Simulation summary

According to r2SCAN, P2Se2O9 (Cc) has a modulus of rigidity (G) of 43.1 GPa, an E-modulus of 105 GPa, a Poisson's ratio of 0.22, a theoretical density of 3.89 g/cc, a hydrostatic bulk modulus of 59.2 GPa and an AU of 0.59.

According to r2SCAN, LaAl2C2 (P-3m1) (remark: metallic, and in good metals electrons carry most of the heat) has a Wiedemann–Franz electronic thermal conductivity at 300 K of 29 W/(m·K), a B/G of 1.22, a longitudinal wave velocity of 7.60 km/s, a transverse elastic wave velocity vt of 4.76 km/s, a mean sound velocity vm of 5.24 km/s, a Debye temp. of 647 K and a minimal lattice thermal conductivity (k_min) of 1.6 W/(m·K).

According to r2SCAN, Y2CoRu3 (R-3m) has a V/N of 17.1 A^3/atom.

At the r2SCAN+U level, Rb4K2Fe2O5 (C2/m) shows a V/N of 21.4 A^3/atom.